r²SCAN, against HSE06's band edges predicts that interstitial Li in BaSn3O4 (space group P-62c) has a defect's donor level, below the conduction-band bottom of 0.54 eV, a defect's acceptor level, above the valence-band top of 2.19 eV and a defect's deepest level, from the nearer band edge of 0.54 eV.